BaZrO3 in the perovskite structure with 1 vacant Ba site and 1 vacant O site for every 8 formula units (minimum-energy configuration among those tried, full stress relaxation, space group 38, pseudocubic axes a ≤ b ≤ c) was studied in r²SCAN+rVV10 (remark: not checked against measurements; includes local shifts around the defects), where its mean polar displacement of Zr along a equals 0.021 Å, its mean polar displacement of Zr along b equals 0.021 Å, its mean polar displacement of Zr along c equals 0.000 Å and its ionic polarization from formal charges equals 4.7 μC/cm².